Calculated properties

Compound & Space group & System & Functional & Remark & Defect formation energy [eV] \\
\hline
ScZr$_4$In$_5$ & #123 & neutral In vacancy (site 2 of 3), 40-site supercell, all Δμ = 0 relative to the elemental phases & PBEsol & - & 2.4 \\
Hf$_4$CuZn$_3$ & #123 & neutral Hf vacancy (14-fold site), 32-site supercell, all Δμ = 0 relative to the elemental phases & r2SCAN & - & 2.0 \\
Zr$_4$InC$_2$Se & #187 & neutral Zr vacancy (site 2 of 2), 32-site supercell, all Δμ = 0 relative to the elemental phases & r2SCAN+SOC & - & 5.4 \\
Cd3Hg2ZnTe6 & P1 & neutral F interstitial, 36-atom cell, from the pure elements & HSE06 & doubtful: it includes the strain energy of another functional's geometry & -1.6 \\
FeCo$_5$Al$_6$ & #65 & neutral B interstitial defect, 36-site supercell, all Δμ = 0 relative to the elemental phases & r2SCAN+rVV10 & - & 3.3 \\
Na$_2$ThAs$_2$ & #164 & neutral As vacancy, 45-site supercell, all Δμ = 0 relative to the elemental phases & LDA & doubtful: it includes the strain energy of another functional's geometry & 3.5 \\
Nb$_3$Mo$_3$PtAl & #146 & neutral Mo-on-Nb antisite, 32-site supercell, all Δμ = 0 relative to the elemental phases & r2SCAN & - & 0.3 \\
CaMg$_6$In$_4$ & #187 & neutral In vacancy (6-fold site), 33-site supercell, all Δμ = 0 relative to the elemental phases & HSE06 & doubtful: it includes the strain energy of another functional's geometry & 0.8 \\
LiCa2NTe & P4/mmm & neutral Te vacancy, 30-atom cell, from the pure elements & r2SCAN & - & 4.4 \\
Y$_8$Ru & #189 & neutral Y vacancy (14-fold site), Y-rich environment, 27 atoms per supercell & HSE06 & doubtful: it includes the strain energy of another functional's geometry & 2.5 \\
Mg$_3$Al$_2$GeO$_8$ & #8 & neutral Al-on-Mg antisite (site 3 of 3), 28-site supercell, all Δμ = 0 relative to the elemental phases & PBEsol & - & 0.5 \\
TiMo$_2$Si$_2$C$_5$ & #160 & neutral Ti vacancy, 40-site supercell, all Δμ = 0 relative to the elemental phases & PBEsol & - & 5.2 \\